Calculated properties

At the r2SCAN meta-GGA level, ScO2 (space group #12) (at T = 600 K) shows a lattice thermal conductivity of 11 W/(m K), an isotopically pure lattice thermal conductivity of 11 W/(m K), a lattice thermal conductivity in 100 nm grains of 8.9 W/(m K), a lattice thermal diffusivity of 3.0 mm²/s, an isochoric heat capacity of 3.60 MJ/(m³ K) and a heat capacity weighted anharmonic linewidth percent of frequency of 2.1.
At the r²SCAN + SOC level, hole-type charge carriers in fcc LaH3 (remark: The undoped crystal's own electrons and holes change the coefficient by 10 μV/K or more up to 10¹⁸ per cm³ at 300 K, up to 10¹⁹ at 600 K and up to 10²⁰ at 900 K, and the second set's often at heavier doping and lower temperature too. Those values hang on the gap, and on giving electrons and holes the same relaxation time. r2SCAN usually makes a gap too narrow. HSE06 gives these bands a gap of 0.21 eV) shows a Seebeck coefficient at 900 K (doping 1e+18 per cm³) of 8 μV/K, a Seebeck coefficient at 900 K (doping 1e+19 per cm³) of 29 μV/K and a Seebeck coefficient at 900 K (doping 1e+20 per cm³) of 87 μV/K.
According to r²SCAN+rVV10, InAl2As3 (space group #9) (at T = 300 K) has a frequency below which heat is carried in 100 nm grains (50%) of 65 cm-1 and a frequency below which heat is carried in 100 nm grains (90%) of 163 cm-1.
According to r²SCAN + SOC, hole-type charge carriers in tetragonal AgO (remark: The undoped crystal's own electrons and holes change the coefficient by 10 μV/K or more up to 10¹⁹ per cm³ at 300 K, up to 10²⁰ at 600 K and up to 10²¹ at 900 K, and the second set's often at heavier doping and lower temperature too. Those values, of which some even have their sign reversed, hang on the gap, and on giving electrons and holes the same relaxation time. r2SCAN usually makes a gap too narrow. HSE06 gives these bands a gap of 0.89 eV) has a highest power factor over relaxation time (300 K) of 18 ×10¹⁰ W/(m K² s), a highest power factor over relaxation time (600 K) of 47 ×10¹⁰ W/(m K² s) and a highest power factor over relaxation time (900 K) of 60 ×10¹⁰ W/(m K² s).
According to r2SCAN meta-GGA, PdAu2O4 (space group #130) has a rms displacement at 298 K (Pd, c) of 0.061 Å, a rms displacement at 298 K (Pd, perpendicular to c) of 0.064 Å, a rms displacement at 298 K (Au, c) of 0.062 Å, a rms displacement at 298 K (Au, perpendicular to c) of 0.066 Å, a rms displacement at 298 K (O, c) of 0.087 Å and a rms displacement at 298 K (O, perpendicular to c) of 0.088 Å.
At the r²SCAN + SOC level, electron carriers in Ag2In2SiS6 (space group #9) shows a highest power factor over relaxation time (300 K) of 2.0 ×10¹⁰ W/(m K² s), a highest power factor over relaxation time (600 K) of 5.4 ×10¹⁰ W/(m K² s) and a highest power factor over relaxation time (900 K) of 9.6 ×10¹⁰ W/(m K² s).
According to r2SCAN meta-GGA, Ba4BiInO8 (space group Cmmm) has an energy above hull of 0.0 meV/atom, a cohesive energy of 4.91 eV/atom, a density of 6.88 g/cm³ and a formation energy with spin-orbit coupling of -2.336 eV/atom.
At the r2SCAN meta-GGA level, KNiIO6 (space group #149) shows a largest longitudinal e of 0.25 C/m², a largest longitudinal d of 2.3 pC/N, a largest shear d of 5.3 pC/N, a size of hydrostatic d of 0.0 pC/N, a largest longitudinal g of 26.6 mV m/N and a largest thickness coupling k2 of 0.4 %.